Calculated properties

Task: estimate the r2SCAN+U+rVV10 result for Cl9 Cs3 Mo2 in P3̄m1, trigonal.
Answer: largest atomic magnetic moment 2.07 Bohr magnetons, volume magnetization μ0M 0.00 T and energetic preference for ferromagnetism over the lowest-lying alternative ordering -28 meV per magnetic atom

Q: What does derived from the filling of voids (a learned potential's choice of filling) give for Li1 O6 Ti2 V2 in C2, monoclinic (element: Li)?
A: The theoretical specific capacity for lithium insertion is 87 mAh/g.

Task: estimate the r²SCAN result for europous sulfate in I4₁/a, tetragonal.
Answer: largest atomic magnetic moment 6.82 Bohr magnetons, volume magnetization μ0M 1.07 T and energetic preference for ferromagnetism over the lowest-lying alternative ordering 1 meV per magnetic atom

Q: What does r²SCAN give for F7 K1 Te1 Xe1 in Cmcm, orthorhombic?
A: The total magnetic moment per atom is 0.00 μB/atom.

Task: estimate the r²SCAN result for Fe3 V1 in Fm3̄m, cubic.
Answer: volumetric mass density 7.50 g cm⁻³, formation energy with respect to competing phases 4 meV/atom, atomization energy per atom 4.77 eV/atom and D(EF) 0.49 per eV per atom

Q: What does r²SCAN give for Cu1 Hf1 Pt1 in P4/nmm, tetragonal?
A: The formation enthalpy is -0.75 eV/atom.

Q: What does GGA-PBE give for B2 Li2 O1 in R3̄m, rhombohedral?
A: The total magnetic moment per atom is 0.00 μB/atom.

Task: estimate the r2SCAN+U result for Ni3I2O12 in P-3.
Answer: volumetric mass density 5.21 g cm⁻³ and formation energy with respect to competing phases 101 meV/atom